Simulation summary

An In atom (bonded to 6 O; 2.72 Å from the defect) at interstitial H (charge +1; as a hydroxyl; nearest metals Ga at 2.4 Å, In at 2.7 Å, Ga at 2.8 Å, Zn at 2.9 Å and Ga at 2.9 Å) in low-density amorphous structure of InGaZnO4 at 5.53 grams per cubic centimetre was studied in r2SCAN (remark: not checked against measurements; a learned potential made the glass; without the cell's charged background, about 0.2 eV higher per unit of positive charge; with the core hole its sign may differ), where its initial-state In 1s binding-energy shift (relative to its element's mean in the defect-free film) equals 0.10 eV and its initial-state In 1s binding-energy shift (relative to the same atom without the defect) equals 0.15 eV.